Calculated properties

## PbMgSnBr6 (space group #102)
r²SCAN+rVV10 results
electrons per atom (filled shells, Pb 6s): 2.0
band centre from the valence band top (filled shells, Pb 6s): -6.88 eV
electrons per atom (filled shells, Pb 6p): 1.3
electrons per atom (filled shells, Sn 5s): 2.0
band centre from the valence band top (filled shells, Sn 5s): -4.87 eV
electrons per atom (filled shells, Sn 5p): 1.4

## Nd3SbO7 (space group Cmcm)
r2SCAN results
electrons per atom (filled shells, O 2p): 4.9
band centre from the valence band top (filled shells, O 2p): -1.93 eV

## Ti2CSe (space group P63/mmc)
r2SCAN results
electrons per atom (filled shells, Ti 3d): 2.9
band centre from the Fermi level (filled shells, Ti 3d): -2.97 eV
electrons per atom (filled shells, C 2p): 3.4
band centre from the Fermi level (filled shells, C 2p): -3.59 eV
electrons per atom (filled shells, Se 4p): 4.6
band centre from the Fermi level (filled shells, Se 4p): -4.70 eV

## V12IrSi3 (space group #47)
r2SCAN results
electrons per atom (filled shells, V 3d): 4.0
band centre from the Fermi level (filled shells, V 3d): -1.68 eV
electrons per atom (filled shells, Ir 5d): 7.8
band centre from the Fermi level (filled shells, Ir 5d): -4.11 eV
electrons per atom (filled shells, Si 3p): 3.2
band centre from the Fermi level (filled shells, Si 3p): -3.65 eV

## TlCuPaSe4 (space group #11)
r²SCAN+rVV10 results
electrons per atom (filled shells, Pa 5f): 1.7
band centre from the Fermi level (filled shells, Pa 5f): -1.80 eV
electrons per atom (filled shells, Se 4p): 4.3
band centre from the Fermi level (filled shells, Se 4p): -3.17 eV

## ZrCo2Ge2 (space group #139)
r2SCAN results
electrons per atom (filled shells, Zr 4d): 3.0
band centre from the Fermi level (filled shells, Zr 4d): -2.49 eV
electrons per atom (filled shells, Co 3d): 8.0
band centre from the Fermi level (filled shells, Co 3d): -1.97 eV
electrons per atom (filled shells, Ge 4s): 1.3
band centre from the Fermi level (filled shells, Ge 4s): -9.81 eV

## Ba6Ag5Ga (space group Immm)
r2SCAN results
electrons per atom (filled shells, Ba 5p): 6.0
band centre from the Fermi level (filled shells, Ba 5p): -14.29 eV
electrons per atom (filled shells, Ag 4d): 9.9
band centre from the Fermi level (filled shells, Ag 4d): -4.83 eV
electrons per atom (filled shells, Ga 4s): 1.7
band centre from the Fermi level (filled shells, Ga 4s): -5.53 eV

## KTlGeF6 (space group P312)
r2SCAN results
electrons per atom (filled shells, Ge 4s): 0.5
band centre from the valence band top (filled shells, Ge 4s): -7.09 eV
electrons per atom (filled shells, Ge 4p): 0.7
band centre from the valence band top (filled shells, Ge 4p): -4.35 eV
electrons per atom (filled shells, F 2p): 5.6
band centre from the valence band top (filled shells, F 2p): -2.31 eV

## Tb2Pt9Ge3 (space group #15)
r2SCAN results
electrons per atom (filled shells, Tb 5d): 2.1
band centre from the Fermi level (filled shells, Tb 5d): -3.62 eV
electrons per atom (filled shells, Pt 5d): 9.0
band centre from the Fermi level (filled shells, Pt 5d): -3.65 eV
electrons per atom (filled shells, Ge 4s): 1.4
band centre from the Fermi level (filled shells, Ge 4s): -10.01 eV

## La5Si2B8 (space group #127)
r2SCAN results
electrons per atom (filled shells, La 5d): 2.0
band centre from the Fermi level (filled shells, La 5d): -2.64 eV
electrons per atom (filled shells, La 4f): 0.2
band centre from the Fermi level (filled shells, La 4f): -1.78 eV
electrons per atom (filled shells, Si 3p): 3.0
band centre from the Fermi level (filled shells, Si 3p): -2.08 eV

## Sr2La4As3N2 (space group #139)
r²SCAN+rVV10 results
electrons per atom (filled shells, La 5d): 1.7
band centre from the Fermi level (filled shells, La 5d): -2.76 eV
electrons per atom (filled shells, La 4f): 0.2
band centre from the Fermi level (filled shells, La 4f): -2.14 eV
electrons per atom (filled shells, As 4s): 1.6
band centre from the Fermi level (filled shells, As 4s): -10.34 eV

## Ca12Bi4N3S (space group #229)
r²SCAN+rVV10 results
electrons per atom (filled shells, Bi 6s): 1.8
band centre from the Fermi level (filled shells, Bi 6s): -11.75 eV
electrons per atom (filled shells, Bi 6p): 4.9
band centre from the Fermi level (filled shells, Bi 6p): -3.25 eV
electrons per atom (filled shells, N 2p): 4.9
band centre from the Fermi level (filled shells, N 2p): -3.37 eV